We ran r2SCAN+rVV10 on MgRb₂SiSe₄ (Fddd) and found that its theoretical density is 3.52 g/cm3, its formation energy with respect to competing phases is 39 meV per atom and its cohesive energy is 3.58 eV atom⁻¹.

We ran r²SCAN on ZrBeP (P63/mmc) and found that its theoretical density is 5.30 g/cm3, its formation energy with respect to competing phases is 168 meV per atom, its cohesive energy is 5.18 eV atom⁻¹ and its density of states at the Fermi level is 0.48 per eV per atom.

When In₆MgK₂ (P3̄m1) is calculated with r²SCAN, the theoretical density is 4.96 g/cm3, the cohesive energy is 2.15 eV atom⁻¹ and the density of states at the Fermi level is 0.536 per eV per atom.

When HfTe (P4/nmm) is calculated with r2SCAN+D4, the theoretical density is 10.08 g/cm3, the formation energy with respect to competing phases is 19 meV per atom and the density of states at the Fermi level is 0.54 per eV per atom.

When Y(NH2)3 (R3c) is calculated with r²SCAN, the theoretical density is 2.21 g/cm3, the formation energy with respect to competing phases is 3 meV per atom and the cohesive energy is 3.91 eV atom⁻¹.

We ran r2SCAN+rVV10 on Sn₂Rb₂O₃ (R3̄m) and found that its theoretical density is 4.78 g/cm3, its formation energy with respect to competing phases is -53 meV per atom and its cohesive energy is 4.07 eV atom⁻¹.

We ran r2SCAN+rVV10 on AuRbI₂ (C2/m) and found that its theoretical density is 5.64 g/cm3, its formation energy with respect to competing phases is 84 meV per atom and its cohesive energy is 2.70 eV atom⁻¹.

We ran r2SCAN+U on NiMgO₂ (Fd3̄m) and found that its theoretical density is 5.18 g/cm3.

We ran r²SCAN on Al₂Y₄Te (I4̄2d) and found that its theoretical density is 4.68 g/cm3, its cohesive energy is 4.37 eV atom⁻¹ and its density of states at the Fermi level is 0.38 per eV per atom.

When Fe₃Sc₃SiAs₂ (P6̄2m) is calculated with r²SCAN, the theoretical density is 5.71 g/cm3, the cohesive energy is 4.87 eV atom⁻¹ and the density of states at the Fermi level is 0.315 per eV per atom.

When Al₁₁Tc₂W₂ (P1̄) is calculated with r²SCAN, the theoretical density is 6.22 g/cm3, the formation energy with respect to competing phases is 19 meV per atom, the cohesive energy is 4.87 eV atom⁻¹ and the density of states at the Fermi level is 0.13 per eV per atom.

When Ag₃Cl₄ (Pm3̄m) is calculated with r²SCAN, the theoretical density is 5.01 g/cm3, the formation energy with respect to competing phases is 29 meV per atom, the cohesive energy is 2.57 eV atom⁻¹ and the density of states at the Fermi level is 0.60 per eV per atom.

We ran r²SCAN on Tl₂CuMg₃Sr₃ (P6̄2m) and found that its theoretical density is 5.09 g/cm3, its formation energy with respect to competing phases is 62 meV per atom, its cohesive energy is 2.31 eV atom⁻¹ and its density of states at the Fermi level is 0.65 per eV per atom.

When NiLaAsH (P4/nmm) is calculated with r²SCAN, the theoretical density is 7.01 g/cm3, the formation energy with respect to competing phases is 68 meV per atom, the cohesive energy is 4.39 eV atom⁻¹ and the density of states at the Fermi level is 0.65 per eV per atom.

When ZrRbSe₂ (R3̄m) is calculated with r2SCAN+rVV10, the theoretical density is 5.26 g/cm3, the formation energy with respect to competing phases is 28 meV per atom, the cohesive energy is 4.61 eV atom⁻¹ and the density of states at the Fermi level is 0.46 per eV per atom.

When mullite-type Ga₄Bi₂O₉ is calculated with r²SCAN, the theoretical density is 7.14 g/cm3 and the cohesive energy is 4.61 eV atom⁻¹.

When VCaLiO₄ (Cmcm) is calculated with r²SCAN, the theoretical density is 3.02 g/cm3, the formation energy with respect to competing phases is 2 meV per atom and the cohesive energy is 5.69 eV atom⁻¹.

When AgCdVO4 (I-4) is calculated with r²SCAN, the theoretical density is 4.71 g/cm3, the formation energy with respect to competing phases is 106 meV per atom and the cohesive energy is 4.51 eV atom⁻¹.

When CaMgAg5 (I-4m2) is calculated with r²SCAN, the theoretical density is 7.24 g/cm3, the formation energy with respect to competing phases is 2 meV per atom, the cohesive energy is 2.79 eV atom⁻¹ and the density of states at the Fermi level is 0.31 per eV per atom.

We ran r²SCAN on La2Ni2Zn (Immm) and found that its theoretical density is 7.52 g/cm3, its formation energy with respect to competing phases is 2 meV per atom, its cohesive energy is 4.05 eV atom⁻¹ and its density of states at the Fermi level is 0.77 per eV per atom.

When TaVN2 (P-6) is calculated with GGA-PBEsol, the theoretical density is 10.48 g/cm3 and the density of states at the Fermi level is 0.22 per eV per atom.

When ThTe₂I₂ (C2/m) is calculated with r2SCAN+rVV10, the theoretical density is 6.14 g/cm3, the formation energy with respect to competing phases is -10 meV per atom and the cohesive energy is 4.02 eV atom⁻¹.

We ran r2SCAN+rVV10 on Li2CaTeI2 (I4/mmm) and found that its theoretical density is 4.14 g/cm3, its formation energy with respect to competing phases is 29 meV per atom and its cohesive energy is 3.33 eV atom⁻¹.

When Ba15SrTi16O48 (Imm2) is calculated with r2SCAN+rVV10, the theoretical density is 5.99 g/cm3, the formation energy with respect to competing phases is 2 meV per atom and the cohesive energy is 6.62 eV atom⁻¹.